Simulation summary

Q: What does r²SCAN give for Ba2AuSi3 [Fmmm, No. 69]?
A: The ρλ along the worst axis is 151 ×10⁻¹⁶ Ω m².